[DFT-r2SCAN] HfO2 [Pca21], titanium on the hafnium site, net spin 0 μB at charge 0 and 1 μB at charge -1 (remark: such values missed their lab check): Franck–Condon relaxation energy in charge state 0 after a vertical transition from charge state -1 = 0.94 eV, Huang–Rhys factor for lattice relaxation after the charge-state change -1 → 0, evaluated in charge state 0 = 18, effective vibrational quantum ħΩ at charge 0 along the generalized coordinate Q between charge states 0 and -1 = 45 meV, Franck–Condon relaxation energy in charge state -1 after a vertical transition from charge state 0 = 0.95 eV, Huang–Rhys factor for lattice relaxation after the charge-state change 0 → -1, evaluated in charge state -1 = 19, effective vibrational quantum ħΩ at charge -1 along the generalized coordinate Q between charge states 0 and -1 = 43 meV
[HISS] β-Si3N4, pair made of germanium on the silicon site and a vacant nitrogen site, on the N site with 3 Si neighbours at a mean 1.74 Å, net spin 0 μB at charge -1 and 1 μB at charge -2, in a metastable form at charge -1 (remark: such values missed their lab check): Franck–Condon relaxation energy in charge state -1 after a vertical transition from charge state -2 = 1.11 eV, Huang–Rhys factor for lattice relaxation after the charge-state change -2 → -1, evaluated in charge state -1 = 21, effective vibrational quantum ħΩ at charge -1 along the generalized coordinate Q between charge states -1 and -2 = 46 meV, Franck–Condon relaxation energy in charge state -2 after a vertical transition from charge state -1 = 1.01 eV, Huang–Rhys factor for lattice relaxation after the charge-state change -1 → -2, evaluated in charge state -2 = 21, effective vibrational quantum ħΩ at charge -2 along the generalized coordinate Q between charge states -1 and -2 = 41 meV
[HISS] diamond cubic Si [Fd-3m], yttrium substitutional, net spin 1 μB at charge 0 and 0 μB at charge -1 (remark: such values missed their lab check): Franck–Condon relaxation energy in charge state 0 after a vertical transition from charge state -1 = 0.13 eV, Huang–Rhys factor for lattice relaxation after the charge-state change -1 → 0, evaluated in charge state 0 = 11, effective vibrational quantum ħΩ at charge 0 along the generalized coordinate Q between charge states 0 and -1 = 12 meV, Franck–Condon relaxation energy in charge state -1 after a vertical transition from charge state 0 = 0.11 eV, Huang–Rhys factor for lattice relaxation after the charge-state change 0 → -1, evaluated in charge state -1 = 7.2, effective vibrational quantum ħΩ at charge -1 along the generalized coordinate Q between charge states 0 and -1 = 16 meV
[DD-r2SCAN] alpha-quartz SiO2, gold on the silicon site, net spin 1 μB at charge 0 and 0 μB at charge -1 (remark: such values missed their lab check): Franck–Condon relaxation energy in charge state 0 after a vertical transition from charge state -1 = 1.07 eV, Huang–Rhys factor for lattice relaxation after the charge-state change -1 → 0, evaluated in charge state 0 = 35, effective vibrational quantum ħΩ at charge 0 along the generalized coordinate Q between charge states 0 and -1 = 23 meV, Franck–Condon relaxation energy in charge state -1 after a vertical transition from charge state 0 = 1.11 eV, Huang–Rhys factor for lattice relaxation after the charge-state change 0 → -1, evaluated in charge state -1 = 34, effective vibrational quantum ħΩ at charge -1 along the generalized coordinate Q between charge states 0 and -1 = 25 meV